Relaxed structures from a DFT study of these cases:
- an O vacancy with 2 N in place of 2 O beside it near the interface of amorphous SiO2 on β-Ga2O3(-201)
- an O vacancy near the interface of amorphous SiO2 on β-Ga2O3(-201)

They can include metastable forms and reference structures, such as a clean host or a free molecule. Learned potentials proposed many of the starting structures, and made any amorphous part.

A periodic cell (Ga60N2O153Si33), relaxed in HSE06:
248
Lattice="10.5862 0 0 0.3246 10.5813 0 0 0 27.0751" pbc="T T T"
Ga 4.108 6.841 0.33
Ga 7.999 0.602 0.385
Ga 10.268 2.904 0.683
Ga 1.762 4.774 0.711
O 9.782 1.125 0.85
O 3.514 5.173 0.859
O 5.826 7.185 0.931
O 8.051 9.408 0.912
O 1.437 3.035 1.124
O 8.975 6.546 1.073
O 2.072 0.324 1.222
Ga 6.383 8.848 1.344
O 10.767 8.892 1.277
O 6.946 1.653 1.419
O 3.041 8.007 1.401
O 4.123 2.391 1.501
O 6.3 4.488 1.49
O 5.14 10.119 1.54
O 9.076 3.877 1.607
O 0.836 5.992 1.701
Ga 4.564 4.098 2.238
Ga 0.159 0.086 2.288
Ga 5.323 1.222 2.35
Ga 7.444 3.242 2.321
Ga 9.041 8.469 2.286
Ga 2.481 2.108 2.422
Ga 6.587 6.115 2.357
Ga 1.491 7.553 2.45
Ga 3.529 9.617 2.432
Ga 9.698 5.477 2.565
O 7.208 8.014 2.989
O 0.786 1.541 3.309
O 1.712 9.32 3.341
O 9.531 10.065 3.263
O 2.983 3.692 3.412
O 5.082 5.691 3.409
O 10.049 7.299 3.43
O 3.479 0.75 3.468
O 5.789 2.882 3.474
O 7.962 5.342 3.477
O 6.375 0.106 3.64
O 8.542 2.284 3.665
O 4.546 8.542 3.686
O 0.148 4.389 3.753
O 2.332 6.538 3.804
Ga 8.043 0.611 4.174
Ga 10.234 2.694 4.216
Ga 1.857 4.826 4.265
Ga 4.052 6.883 4.288
Ga 6.199 9.057 4.266
Ga 1.554 9.421 5.241
Ga 3.411 0.937 5.315
Ga 5.605 3.08 5.284
Ga 7.787 5.229 5.319
Ga 9.954 7.327 5.298
O 3.231 9.834 5.846
O 5.099 1.4 5.86
O 7.292 3.556 5.873
O 9.478 5.659 5.9
O 1.046 7.77 5.861
O 0.068 0.041 6.016
O 7.907 0.708 6.043
O 8.743 8.505 6.013
O 2.26 2.145 6.081
O 10.103 2.823 6.085
O 4.457 4.248 6.125
O 1.714 4.927 6.129
O 6.596 6.405 6.068
O 3.869 7.027 6.132
O 6.031 9.152 6.086
Ga 9.404 10.054 7.039
Ga 6.104 0.353 7.101
Ga 0.706 1.559 7.095
Ga 8.32 2.467 7.085
Ga 2.904 3.659 7.136
Ga 10.512 4.56 7.123
Ga 5.061 5.793 7.135
Ga 2.099 6.672 7.114
Ga 7.214 7.925 7.112
Ga 4.236 8.8 7.133
O 9.51 1.232 8.093
O 6.773 1.875 8.111
O 1.124 3.325 8.143
O 0.542 6.101 8.128
O 5.458 7.557 8.132
O 2.679 8.214 8.112
O 7.628 9.678 8.07
O 4.867 10.349 8.098
O 8.938 3.996 8.157
O 3.315 5.441 8.187
O 1.72 0.487 8.323
O 8.24 6.834 8.341
O 10.413 8.966 8.255
O 3.921 2.588 8.375
O 6.083 4.734 8.385
Ga 9.944 7.295 8.823
Ga 5.608 3.032 8.931
Ga 7.762 5.165 8.947
Ga 1.511 9.405 8.87
Ga 3.401 0.915 8.992
Ga 7.437 9.877 9.916
Ga 9.331 1.413 9.956
Ga 1.016 3.426 10.007
Ga 3.212 5.565 10.046
Ga 5.287 7.741 9.982
O 9.149 10.298 10.431
O 6.996 8.158 10.481
O 0.427 1.8 10.573
O 2.677 3.907 10.611
O 5.945 0.409 10.71
O 4.893 6.062 10.671
O 9.82 7.338 10.68
O 4.138 8.937 10.661
O 1.298 9.411 10.697
O 3.123 1.146 10.785
O 5.566 3.22 10.774
O 10.424 4.624 10.814
O 2.065 6.775 10.83
O 8.212 2.569 10.877
O 7.584 5.332 10.863
Ga 8.09 7.14 11.584
Ga 10.223 9.249 11.641
Ga 0.495 6.192 11.711
Ga 2.694 8.398 11.746
Ga 8.883 4.059 11.805
Ga 5.819 4.795 11.767
Ga 1.501 0.738 11.882
Ga 6.477 1.839 11.888
Ga 3.568 2.803 11.963
Ga 4.648 10.474 12.075
O 8.668 8.687 12.566
O 10.453 0.189 12.673
O 4.768 1.644 12.73
O 2.891 10.009 12.699
O 4.248 4.449 12.802
O 9.178 5.751 12.845
O 0.586 7.849 12.845
O 1.967 2.329 12.916
O 1.439 5.161 13.026
O 6.884 3.853 13.148
O 3.614 7.284 13.093
N 7.49 1.007 13.242
O 9.735 3.074 13.227
Ga 7.381 9.855 13.155
Ga 9.225 1.324 13.311
O 6.933 6.764 13.283
N 5.672 9.421 13.255
Ga 3.114 5.638 13.56
Ga 0.854 3.535 13.693
Ga 5.255 7.798 13.801
Si 8.285 6.278 14.13
Si 10.79 7.887 14.433
Si 6.848 3.874 14.799
O 9.263 7.387 14.831
O 0.605 9.351 14.961
O 1.185 6.837 15.144
O 7.803 5.155 15.18
O 0.67 4.1 15.426
O 9.258 0.601 15.528
O 5.367 4.073 15.459
O 4.997 7.157 15.476
O 7.473 2.588 15.555
O 3.008 5.275 15.602
Si 1.333 5.451 15.934
Si 0.411 10.482 16.082
O 1.151 1.115 16.277
Si 8.025 1.327 16.366
O 3.115 2.916 16.399
Si 4.063 4.212 16.377
Si 4.929 8.026 16.795
O 3.968 9.355 16.775
O 6.867 0.336 16.896
O 6.459 8.471 17.153
Si 2.094 2.019 17.272
O 0.871 5.765 17.422
O 0.364 9.633 17.44
O 8.853 1.76 17.676
O 4.395 4.665 17.898
Si 6.77 9.796 18.014
O 3.106 1.084 18.087
O 4.281 7.217 18.055
O 8.048 4.146 18.223
Si 3.821 10.124 18.207
O 1.265 2.882 18.368
Si 4.839 5.934 18.84
Si 10.738 6.233 18.787
O 9.12 6.413 18.777
O 5.356 10.112 18.797
Si 8.408 2.721 18.874
O 6.442 6.109 18.862
Si 0.956 9.222 18.892
O 2.542 9.508 19.02
O 7.992 9.543 19.05
Si 7.87 5.455 19.154
O 0.767 7.653 19.196
O 7.056 2.16 19.577
Si 0.589 3.423 19.75
O 0.522 5.04 19.799
O 9.679 2.815 19.857
O 10.552 10.064 19.869
O 4.264 5.882 20.348
Si 9.001 9.785 20.3
O 7.875 4.955 20.688
O 8.11 0.441 21.146
Si 6.93 1.524 21.072
O 1.362 3.022 21.083
O 5.486 0.832 21.29
O 9.088 8.535 21.324
O 3.303 10.24 21.718
Si 4.365 5.565 21.953
O 3.527 2.265 22.129
O 7.289 2.707 22.103
Si 7.269 4.324 22.054
Si 4.119 0.782 22.154
O 5.706 4.699 22.176
Si 2.325 3.301 22.342
O 3.011 4.762 22.347
O 0.871 8.76 22.55
Si 9.812 8.623 22.78
Si 2.151 9.75 22.818
O 4.494 6.846 22.936
O 8.232 4.879 23.213
O 1.186 0.564 23.282
O 9.266 9.965 23.519
O 9.308 7.304 23.571
O 4.513 0.505 23.694
O 1.481 3.061 23.726
O 3.047 9.169 24.023
Si 8.253 6.196 24.152
O 6.721 6.632 24.26
Si 0.922 1.687 24.388
Si 5.21 7.169 24.389
O 5.516 8.754 24.623
Si 4.385 9.875 24.642
O 9.929 1.575 24.722
Si 8.995 0.227 24.896
O 8.705 5.794 25.631
O 4.285 6.682 25.601
O 7.684 0.72 25.664
O 1.669 1.387 25.805
O 9.93 9.701 25.928
O 4.076 10.44 26.126
O 10.804 7.226 26.314
O 1.802 9.348 26.339
Si 2.256 0.141 26.673
O 10.705 4.636 26.734
Si 0.367 8.771 26.708
Si 9.782 6.037 26.788

A periodic cell (Ga60N2O153Si33), relaxed in HSE06:
248
Lattice="10.5862 0 0 0.3246 10.5813 0 0 0 27.0751" pbc="T T T"
Ga 4.104 6.83 0.307
Ga 7.995 0.59 0.377
Ga 10.261 2.889 0.668
Ga 1.757 4.76 0.695
O 9.778 1.108 0.838
O 3.51 5.16 0.83
O 5.822 7.169 0.911
O 8.048 9.392 0.893
O 8.975 6.532 1.046
O 1.428 3.024 1.113
O 2.075 0.316 1.212
Ga 6.38 8.832 1.33
O 10.763 8.887 1.257
O 6.937 1.636 1.407
O 3.036 7.994 1.381
O 4.117 2.375 1.491
O 6.291 4.469 1.475
O 5.137 10.102 1.523
O 9.065 3.859 1.589
O 0.833 5.977 1.69
Ga 4.556 4.083 2.224
Ga 0.15 0.07 2.28
Ga 5.317 1.204 2.341
Ga 7.436 3.225 2.31
Ga 6.577 6.097 2.341
Ga 9.037 8.456 2.271
Ga 2.474 2.091 2.41
Ga 1.489 7.538 2.431
Ga 3.527 9.599 2.418
Ga 9.688 5.462 2.543
O 7.204 7.994 2.97
O 0.781 1.524 3.298
O 1.705 9.301 3.329
O 9.523 10.048 3.253
O 2.97 3.682 3.391
O 5.07 5.675 3.387
O 10.037 7.281 3.414
O 3.479 0.73 3.454
O 5.784 2.863 3.466
O 7.951 5.318 3.459
O 6.371 0.084 3.63
O 8.532 2.259 3.651
O 10.719 4.37 3.732
O 4.543 8.522 3.669
O 2.326 6.526 3.789
Ga 8.035 0.59 4.177
Ga 10.222 2.675 4.201
Ga 1.84 4.815 4.239
Ga 4.047 6.864 4.278
Ga 6.197 9.033 4.257
Ga 1.547 9.388 5.231
Ga 3.417 0.9 5.302
Ga 5.613 3.047 5.28
Ga 7.777 5.2 5.303
Ga 9.938 7.308 5.285
O 3.224 9.801 5.833
O 5.1 1.371 5.856
O 7.3 3.526 5.871
O 9.469 5.633 5.879
O 1.032 7.739 5.854
O 0.052 0 6.009
O 7.894 0.684 6.048
O 6.59 6.378 6.049
O 8.731 8.485 5.999
O 2.264 2.112 6.062
O 10.092 2.787 6.071
O 4.463 4.228 6.098
O 1.692 4.902 6.103
O 3.863 6.999 6.119
O 6.028 9.12 6.074
Ga 9.387 10.019 7.05
Ga 6.106 0.329 7.107
Ga 0.694 1.52 7.058
Ga 8.307 2.439 7.107
Ga 2.916 3.635 7.095
Ga 10.498 4.54 7.092
Ga 5.066 5.763 7.13
Ga 2.08 6.641 7.102
Ga 7.209 7.892 7.106
Ga 4.237 8.757 7.118
O 9.489 1.19 8.102
O 6.755 1.859 8.132
O 1.117 3.288 8.086
O 3.283 5.397 8.137
O 0.524 6.057 8.149
O 5.457 7.52 8.116
O 2.671 8.181 8.101
O 7.615 9.641 8.073
O 4.864 10.312 8.074
O 8.962 3.96 8.174
O 1.71 0.458 8.29
O 8.25 6.795 8.314
O 10.401 8.92 8.259
O 3.924 2.581 8.368
O 6.106 4.699 8.368
Ga 3.405 0.888 8.936
Ga 9.929 7.262 8.87
Ga 1.502 9.377 8.851
Ga 5.603 3.027 8.986
Ga 7.778 5.138 8.959
Ga 1.022 3.325 9.907
Ga 7.41 9.775 9.933
Ga 9.291 1.334 9.978
Ga 3.14 5.528 9.99
Ga 5.296 7.654 9.985
O 9.121 10.209 10.432
O 0.409 1.736 10.529
O 4.826 5.965 10.543
O 7.014 8.055 10.473
O 2.628 3.872 10.593
O 5.951 0.329 10.746
O 3.141 1.093 10.72
O 9.786 7.267 10.741
O 4.158 8.857 10.681
O 1.28 9.389 10.679
O 5.543 3.223 10.839
O 7.699 5.245 10.849
O 1.99 6.724 10.792
O 8.178 2.462 10.938
O 10.541 4.375 11.118
Ga 0.443 6.214 11.748
Ga 2.67 8.337 11.721
Ga 10.161 9.182 11.653
Ga 1.513 0.624 11.789
Ga 7.94 7.037 11.793
Ga 6.489 1.756 11.928
Ga 3.656 2.713 11.855
Ga 5.764 4.914 11.861
Ga 8.666 3.979 11.953
Ga 4.683 10.366 12.104
O 10.421 0.166 12.6
O 4.774 1.549 12.73
O 8.623 8.585 12.659
O 2.899 9.954 12.668
O 1.991 2.259 12.764
Ga 0.771 3.538 12.774
O 4.202 4.347 12.807
O 6.407 6.456 12.786
O 0.674 7.915 12.855
O 9.248 5.712 12.966
O 3.536 7.209 13.041
O 1.379 5.217 13.125
O 6.963 3.807 13.175
N 7.492 0.942 13.326
O 9.704 3.031 13.329
Ga 7.36 9.79 13.269
Ga 9.24 1.248 13.403
N 5.654 9.343 13.361
Ga 3.107 5.556 13.542
Ga 5.234 7.639 13.674
Si 0.456 8.079 14.461
Si 9.284 5.812 14.614
Si 6.893 3.959 14.816
O 9.619 7.388 14.938
O 0.724 9.591 14.902
O 7.906 5.201 15.194
O 10.572 5.033 15.308
O 1.564 7.209 15.253
O 5.379 4.205 15.427
O 4.902 7.13 15.424
O 9.287 0.687 15.529
O 2.829 5.139 15.539
O 7.439 2.653 15.607
Si 1.303 5.776 15.918
Si 0.127 0.019 16.111
Si 4.05 4.249 16.343
O 1.16 1.231 16.374
Si 8.009 1.369 16.359
O 3.199 2.892 16.43
Si 4.907 8.06 16.701
O 3.967 9.412 16.735
O 6.875 0.347 16.867
O 6.451 8.488 17.046
Si 2.173 2.06 17.353
O 0.384 9.651 17.401
O 1.022 5.881 17.476
O 8.849 1.771 17.676
O 4.36 4.755 17.847
O 4.293 7.298 18.021
Si 6.779 9.778 17.955
O 3.144 1.097 18.172
O 8.065 4.177 18.178
Si 3.843 10.121 18.199
O 1.344 2.976 18.406
O 9.139 6.434 18.703
Si 4.837 6.007 18.798
O 6.448 6.141 18.813
Si 10.758 6.294 18.798
O 5.382 10.08 18.774
Si 8.414 2.76 18.854
Si 0.954 9.272 18.877
O 2.546 9.515 18.996
O 8.005 9.525 18.992
Si 7.878 5.49 19.102
O 0.726 7.723 19.242
O 7.05 2.226 19.551
O 9.696 2.859 19.825
Si 0.6 3.482 19.768
O 0.513 5.097 19.81
O 10.541 10.139 19.824
Si 8.995 9.816 20.25
O 4.268 5.94 20.311
O 7.889 4.994 20.637
Si 6.918 1.57 21.037
O 8.079 0.467 21.085
O 1.335 3.079 21.118
O 5.47 0.89 21.257
O 9.099 8.578 21.287
O 3.296 10.287 21.692
Si 4.373 5.61 21.915
Si 7.28 4.365 22.007
Si 4.113 0.825 22.136
O 3.52 2.307 22.128
O 7.3 2.748 22.069
O 5.716 4.739 22.12
O 3.022 4.805 22.325
Si 2.327 3.349 22.356
O 0.87 8.808 22.521
Si 9.811 8.671 22.749
Si 2.15 9.794 22.797
O 4.508 6.881 22.908
O 8.242 4.928 23.161
O 1.193 0.609 23.271
O 9.304 7.353 23.541
O 9.268 10.015 23.486
O 4.52 0.529 23.668
O 1.498 3.101 23.749
O 3.048 9.201 23.995
Si 8.262 6.231 24.12
O 6.727 6.654 24.246
Si 0.931 1.719 24.392
Si 5.215 7.192 24.368
O 5.518 8.778 24.601
Si 4.388 9.9 24.618
O 9.938 1.598 24.728
Si 9.004 0.245 24.884
O 8.726 5.809 25.588
O 4.288 6.697 25.574
O 7.692 0.726 25.655
O 1.675 1.4 25.805
O 9.938 9.694 25.89
O 4.079 10.457 26.105
O 0.231 7.223 26.301
O 1.807 9.355 26.323
Si 2.261 0.146 26.663
O 10.703 4.627 26.715
Si 0.371 8.772 26.687
Si 9.789 6.033 26.763

A periodic cell (Ga60N2O153Si33, charge -1, net moment 1 μB), relaxed in HSE06:
248
Lattice="10.5862 0 0 0.3246 10.5813 0 0 0 27.0751" pbc="T T T"
Ga 4.108 6.849 0.321
Ga 7.997 0.6 0.388
Ga 10.265 2.9 0.677
Ga 1.759 4.774 0.704
O 9.783 1.118 0.844
O 3.513 5.175 0.83
O 5.828 7.186 0.923
O 8.047 9.406 0.912
O 1.436 3.032 1.107
O 8.971 6.54 1.056
O 2.074 0.33 1.218
O 10.761 8.896 1.271
O 6.94 1.649 1.415
O 3.038 8.012 1.389
Ga 6.38 8.847 1.36
O 4.123 2.384 1.492
O 6.296 4.478 1.476
O 5.138 10.119 1.539
O 9.066 3.871 1.588
O 0.831 5.998 1.684
Ga 4.561 4.094 2.227
Ga 0.155 0.082 2.291
Ga 7.441 3.238 2.321
Ga 6.584 6.106 2.345
Ga 9.037 8.473 2.293
Ga 5.321 1.219 2.358
Ga 2.48 2.102 2.412
Ga 1.489 7.553 2.443
Ga 3.531 9.615 2.437
Ga 9.689 5.476 2.553
O 7.208 8.007 2.988
O 0.788 1.54 3.297
O 1.71 9.319 3.334
O 9.528 10.065 3.264
O 2.974 3.694 3.383
O 5.072 5.686 3.381
O 10.039 7.293 3.423
O 3.485 0.75 3.469
O 5.786 2.873 3.472
O 7.953 5.324 3.462
O 6.381 0.091 3.636
O 8.543 2.269 3.651
O 0.146 4.377 3.715
O 4.556 8.531 3.672
O 2.336 6.53 3.78
Ga 8.04 0.606 4.194
Ga 10.231 2.689 4.207
Ga 1.849 4.822 4.246
Ga 4.053 6.873 4.282
Ga 6.202 9.047 4.282
Ga 1.543 9.419 5.245
Ga 3.42 0.924 5.323
Ga 5.604 3.068 5.29
Ga 7.78 5.22 5.314
Ga 9.937 7.323 5.302
O 1.041 7.757 5.834
O 3.23 9.819 5.831
O 5.11 1.387 5.868
O 7.299 3.538 5.857
O 9.48 5.639 5.869
O 0.046 0.036 5.999
O 6.585 6.404 6.034
O 8.724 8.511 5.992
O 7.894 0.711 6.058
O 2.269 2.134 6.087
O 10.107 2.811 6.066
O 4.447 4.25 6.081
O 1.693 4.908 6.096
O 3.86 7.016 6.113
O 6.021 9.148 6.093
Ga 0.689 1.56 7.083
Ga 8.298 2.457 7.097
Ga 2.904 3.667 7.127
Ga 10.515 4.541 7.111
Ga 5.063 5.773 7.127
Ga 2.09 6.66 7.09
Ga 7.203 7.917 7.122
Ga 4.239 8.784 7.132
Ga 9.387 10.04 7.057
Ga 6.099 0.356 7.151
O 9.501 1.226 8.084
O 8.957 3.956 8.146
O 3.28 5.408 8.122
O 0.541 6.082 8.103
O 5.449 7.531 8.104
O 2.678 8.199 8.092
O 7.612 9.671 8.09
O 4.84 10.355 8.091
O 6.769 1.877 8.169
O 1.116 3.315 8.151
O 10.423 8.932 8.223
O 1.699 0.465 8.276
O 6.115 4.688 8.328
O 8.268 6.795 8.268
O 3.945 2.613 8.367
Ga 9.947 7.268 8.836
Ga 3.358 0.955 8.919
Ga 7.786 5.141 8.925
Ga 1.51 9.384 8.862
Ga 5.61 3.048 9.034
Ga 9.351 1.364 9.951
Ga 0.973 3.416 10.04
Ga 3.146 5.512 9.987
Ga 5.303 7.618 9.986
Ga 7.454 9.794 9.989
O 9.182 10.245 10.349
O 7.026 8.054 10.373
O 0.457 1.747 10.525
O 4.846 5.915 10.459
O 2.659 3.857 10.598
O 3.133 1.118 10.726
O 9.858 7.284 10.67
O 4.202 8.877 10.67
O 1.335 9.395 10.684
O 5.95 0.326 10.808
O 7.692 5.184 10.778
O 2.058 6.752 10.781
O 5.61 3.187 10.886
O 10.4 4.567 10.934
O 8.342 2.324 11.215
Ga 7.983 7.034 11.646
Ga 10.235 9.188 11.592
Ga 0.504 6.183 11.701
Ga 5.762 4.881 11.846
Ga 2.714 8.348 11.764
Ga 4.606 10.486 11.787
Ga 1.481 0.714 11.902
Ga 3.552 2.821 12.026
Ga 8.79 4.109 11.97
Ga 6.42 1.737 12.118
O 8.663 8.662 12.391
O 10.396 0.186 12.61
O 6.355 6.47 12.582
O 2.967 10.007 12.656
O 4.676 1.524 12.769
O 0.726 7.868 12.832
O 1.925 2.323 12.898
O 4.193 4.423 12.86
O 8.978 5.945 12.949
Ga 9.072 1.369 12.986
O 1.456 5.178 13.026
O 3.724 7.322 13.015
O 6.96 3.718 13.197
O 9.703 3.086 13.322
N 7.413 0.768 13.442
Ga 3.132 5.735 13.604
Ga 7.592 9.537 13.637
Ga 0.838 3.558 13.71
Ga 5.516 7.702 13.783
Si 8.364 6.631 14.41
Si 0.548 7.891 14.46
N 7.295 7.953 14.54
Si 6.987 3.902 14.845
O 9.767 7.243 15.026
O 0.86 9.391 14.951
O 1.653 6.869 15.07
O 7.786 5.287 15.169
O 0.747 4.182 15.436
O 4.716 7.284 15.416
O 5.487 3.995 15.515
O 7.657 2.622 15.596
O 9.264 0.409 15.662
O 3.127 5.156 15.67
Si 1.489 5.495 15.937
Si 0.486 10.448 16.105
O 1.153 1.146 16.31
Si 8.069 1.276 16.373
Si 4.171 4.106 16.417
O 3.238 2.794 16.461
Si 4.799 8.05 16.783
O 6.825 0.363 16.898
O 3.865 9.401 16.883
O 6.316 8.489 17.202
Si 2.105 2.017 17.311
O 0.914 5.927 17.363
O 0.529 9.559 17.443
O 8.845 1.712 17.727
O 4.476 4.587 17.943
O 4.208 7.156 18.028
Si 6.714 9.817 18.007
O 8.055 4.156 18.2
O 2.979 1.075 18.264
O 1.268 2.964 18.335
Si 3.785 10.137 18.329
Si 10.738 6.277 18.742
O 9.118 6.434 18.713
Si 4.847 5.919 18.819
O 6.446 6.144 18.841
Si 8.405 2.733 18.864
Si 0.988 9.208 18.944
O 5.34 10.18 18.853
O 7.957 9.549 19.03
Si 7.873 5.479 19.111
O 2.568 9.456 19.188
O 0.739 7.658 19.287
O 7.041 2.222 19.59
Si 0.583 3.461 19.722
O 0.512 5.072 19.739
O 10.531 10.088 19.834
O 9.679 2.847 19.851
O 4.285 5.883 20.34
Si 8.982 9.807 20.259
O 7.88 4.993 20.657
O 8.11 0.47 21.113
Si 6.942 1.566 21.073
O 1.357 3.083 21.068
O 5.504 0.877 21.333
O 9.076 8.573 21.311
O 3.322 10.277 21.732
Si 4.382 5.582 21.94
Si 7.291 4.36 22.026
O 3.519 2.301 22.12
O 7.327 2.743 22.105
Si 4.125 0.827 22.17
O 5.725 4.718 22.178
Si 2.319 3.341 22.328
O 3.022 4.793 22.353
O 0.873 8.8 22.528
Si 9.812 8.669 22.755
Si 2.155 9.783 22.808
O 4.51 6.867 22.921
O 8.255 4.932 23.18
O 1.182 0.594 23.271
O 9.276 10.011 23.504
O 9.316 7.355 23.564
O 4.489 0.559 23.721
O 1.479 3.089 23.718
O 3.039 9.196 24.021
Si 8.269 6.235 24.133
O 6.736 6.666 24.258
Si 0.935 1.712 24.386
Si 5.222 7.198 24.371
O 5.52 8.788 24.583
Si 4.38 9.898 24.637
O 9.947 1.593 24.747
Si 9.003 0.247 24.896
O 8.723 5.812 25.605
O 4.3 6.719 25.588
O 7.692 0.739 25.664
O 1.7 1.401 25.791
O 9.918 9.697 25.915
O 4.08 10.428 26.136
O 0.226 7.232 26.31
O 1.79 9.369 26.331
Si 2.26 0.15 26.672
O 10.706 4.637 26.721
Si 0.361 8.779 26.703
Si 9.788 6.04 26.777
